According to r2SCAN+rVV10, orthorhombic NbIrS<sub>4</sub> (space group Pmn2<sub>1</sub>) (at 600 kelvin) has an ω at 50% κ<sub>ph</sub> accumulation of 59 1/cm and an ω at 90% κ<sub>ph</sub> accumulation of 139 1/cm.
According to r2SCAN, trigonal AgZnAlF<sub>6</sub> (space group P-31c) (at 300 kelvin) has a Λ<sub>median</sub> of heat-carrying phonons of 6.3 nm, a v<sub>median</sub> of heat-carrying phonons of 1.9 km s⁻¹ and a median phonon lifetime (heat-carrying modes) of 3.6 ps.